First-principles data

Q: What does PBE give for monoclinic Cu3Ni2 (space group C2/m)?
A: The lowest optical phonon at the zone centre (negative if imaginary) is 163.3 cm⁻¹.

Q: What does WC give for Ge2SiC (space group P-4m2)?
A: The density of states within about 0.4 eV of the Fermi level is 0.075 states/eV per atom.

Task: estimate the PET-MAD-S 1.6 (machine-learned potential) result for hexagonal Ag3As2Ca3P (space group P-6).
Answer: volume 20.8 Å³/atom

Task: estimate the PBE result for the (11-20) facet of trigonal CGeSi4 (space group P3m1) (slab thickness = 7.3 Å).
Answer: density of states within about 0.2 eV of the Fermi level 0.206 states/eV per atom

Task: estimate the PW91 result for the (010) facet of orthorhombic magnesium silicon nitride (space group Pna2_1) (slab thickness = 16.2 Å).
Answer: ionization energy 5.52 eV

Q: What does r2SCAN give for rhombohedral CGeSi2 (space group R3m) (remark: doubtful: it includes the strain energy of another functional's geometry)?
A: The energy of formation is 0.36 eV/atom.

Task: estimate the LDA result for orthorhombic Ge2Hf3Si2Ti (space group Fmmm).
Answer: density of states within about 0.4 eV of the Fermi level 0.553 states/eV per atom

Task: estimate the PBE result for the (11-20) facet of rhombohedral MoNaO2 (space group R-3m) (slab thickness = 7.1 Å).
Answer: density of states within about 0.2 eV of the Fermi level 0.226 states/eV per atom